Computed values

- ZnCd₃SeTe₃ (Pmm2), substitutional S on the Te site (S_Te) (next to 3 Cd and 1 Zn), sublattice concentration 1/12: r2SCAN unit cell dimension a 4.443 Å, b 8.881 Å, length of lattice vector c 6.321 Å, ⟨d_NN⟩ (dopant site, 4-fold coordination) 2.533 Å, ΔV_atom/V_atom -2.095 %
- Hg₂MgS₃ (Imm2): r2SCAN unit cell dimension a 4.143 Å, b 12.37 Å, length of lattice vector c 5.811 Å